Simulation summary

- SiO2 on (110) silicon, Si atom (bonded to 3 Si at 2.33 to 2.38 Å; 2.1 Å from the defect's centre; 3.0 Å into the Si from the interface) at a Si vacancy (charge -2; 2.9 Å into the Si from the interface) in a stack: PBEsol ΔSCF on HSE06 geometries (remark: atoms' shifts narrowly missed their lab check; one small model of the interface; the frozen core made Si's shifts 12% too large in test molecules) core-level Si 2p binding-energy shift (relative to the mean line inside the Si without the defect) -1.16 eV, initial-state part of the Si 2p shift (relative to the mean line inside the Si without the defect) -1.04 eV, final-state (screening) part of the Si 2p shift (relative to the mean line inside the Si without the defect) -0.12 eV